Computed values

| Compound | Symmetry | Case | Method | Remark | Result |
|---|---|---|---|---|---|
| Ba2Zn4AlGaSn2 | Amm2, No. 38 | - | r2SCAN+rVV10 | doubtful | DOS within ~0.2 eV of E_F 0.364 states/eV per atom |
| NaCuGa2O4 | P-6m2, No. 187 | - | DFT-HSE06 | - | average volume per atom 11.6 A^3/atom |
| LaMoN3 | Pmc21, No. 26 | +0.8% [010] uniaxial strain | DFT-PBEsol | doubtful | mean electronic dielectric constant ε_∞ 14.71; directionally averaged long-wavelength refractive index 3.835 |
| Hf4InB2P | P-6m2, No. 187 | - | DFT (LDA) | - | DOS within ~0.2 eV of E_F 0.493 states/eV per atom |
| Ca3MgSc2Ag6 | I4mm, No. 107 | - | DFT-PBEsol | - | average volume per atom 21.4 A^3/atom |
| Mg2CdZnTe4 | Pmm2 | - | r2SCAN+D3(BJ)-ATM | - | E_form -0.78 eV/atom |
| manganese niobate (MnNb2O6) | C2/m, No. 12 | - | r2SCAN+rVV10 | - | effective mass of electrons 1.35 m0 |
| Rb3ScBr6 | R-3, No. 148 | - | DFT-PBEsol | - | calculated band gap 3.47 eV |
| As4Se3 | R-3m | - | rVV10 | - | incompressibility 45 GPa |
| MgCd2WN4 | I-42m, No. 121 | - | PET-MAD-S 1.6 (machine-learned potential) | - | E_form -0.41 eV/atom |
| AlB2-type ZrB2 | P6/mmm | - | rev-vdW-DF2 | - | DOS within ~0.4 eV of E_F 0.109 states/eV per atom |
| Mo2RhC | P63/mmc, No. 194 | - | r2SCAN+SOC | - | average volume per atom 12.9 A^3/atom |
| Ti3Si | Cmcm | - | DFT-PBEsol | - | calculated band gap 0.00 eV |
| SbAlO2S | P4mm, No. 99 | - | LAK | - | effective mass of electrons 0.37 m0 |
| AgMnAlTe3 | Cm, No. 8 | - | r2SCAN0 | not the ground state | calculated band gap 2.35 eV |
| MgAg2Cu | I4/mmm, No. 139 | -2.4% equibiaxial strain in (110) | PET-OMAD-S (machine-learned potential) | - | elastic strain energy 8.939 meV per atom; mean in-plane stress σ_∥ (positive = tensile) -3.857 GPa |
| TiAuNiAl | F-43m, No. 216 | - | BEEF-vdW | - | wavenumber of the lowest-lying optical phonon at the Brillouin zone centre (negative if imaginary) 76.27 cm^-1 |
| Cu3S2 | R32 | - | DFT (LDA) | - | average volume per atom 14.1 A^3/atom |
| ordered GaP0.875As0.125 | P3m1, No. 156 | - | DFT-HSE06 | - | calculated band gap 1.86 eV |
| MgBePH | P3m1, No. 156 | - | HSE12 | - | average volume per atom 12.0 A^3/atom |
| CSi3 | Pmmn, No. 59 | - | PET-OMat-S (machine-learned potential) | - | E_form 0.13 eV/atom |
| BiMoN3 | Cmcm | -1% biaxial strain in the (001) plane | DFT-PBEsol | - | average volume per atom 14.0 A^3/atom |
| Li2CaSiS4 | I-42m, No. 121 | - | DFT-PBEsol | - | average volume per atom 18.8 A^3/atom |
| Zr2AgAuZn2 | P-6m2, No. 187 | P = 2.5 GPa | DFT-PBEsol | - | average volume per atom 16.9 A^3/atom |